Computed values

## Al3GaMg2O8 (R3m, #160), neutral antisite Al on the Mg sublattice (AlMg) (4-fold site), 56-atom cell, from the pure elements
N12 results
remark: doubtful: it includes the strain energy of another functional's geometry
defect formation energy: 0.99 eV

## InLa12Sn3 (P4/mmm, #123), neutral O in an interstitial position (O_i), 32-atom cell, from the pure elements
GGA-PBEsol results
defect formation energy: -3.99 eV

## Cr3FeMo2 (R-3m, #166), neutral antisite Cr on the Fe sublattice (CrFe), 24-atom cell, from the pure elements
GGA-PBEsol results
defect formation energy: 0.39 eV

## AuCaCuGe2 (I-4m2, #119), neutral Au-site vacancy (VAu), 25-atom cell, from the pure elements
AM05 results
remark: doubtful: it includes the strain energy of another functional's geometry
defect formation energy: 0.89 eV